DFT results

crystal & case & theory & transition-state Zn–O bond length for the bond being broken [Å] & imaginary frequency of the transition state (magnitude, rigid slab) [cm^-1] & Bader charge on the adsorbate in the transition state (net) [e] & E$_{ZPE}$(TS) − E$_{ZPE}$(IS) [eV] \\
\hline
Zn(C$_{2}$H$_{5}$)(acac)(a) → Zn(C$_{2}$H$_{5}$)(a) + acac(a) on ruthenium(0001) & acac: acetylacetonate & rev-vdW-DF2 & 2.25 & 34 & -0.47 & 0.00 \\
formation of one Zn adatom and one surface-bound acac ligand from Zn(acac) adsorbed on Rh(111) & acac: acetylacetonate & rev-vdW-DF2 & 2.79 & 27 & -0.42 & -0.05 \\